1. rhombohedral SrAuH3 (No. 160), at the lattice parameters of BaAuH3: DFT-HSE06 calculated smallest direct gap 3.404 eV
2. tetragonal KLiMg2As2 (No. 99): PET-OMAD-S (machine-learned potential) (remark: doubtful: the cell is unstable against strain in DFT) elastic stiffness coefficient c11 70.16 GPa, elastic stiffness coefficient c12 3.53 GPa, elastic stiffness coefficient c13 8.31 GPa, elastic stiffness coefficient c33 1.41 GPa, elastic stiffness coefficient c44 -5.12 GPa
3. Sr4Pt (P2/m): DFT-PBEsol ρ 4.154 g/cm3, mean nearest-neighbour distance 2.932 angstrom, length of lattice vector a 6.958 angstrom, lattice constant b 4.374 angstrom, unit cell dimension c 7.166 angstrom, β angle of the conventional unit cell 91.03 °
4. trigonal PtTiTe3S (No. 156): r²SCAN+D3(BJ) magnetic moment 0.03 μB per atom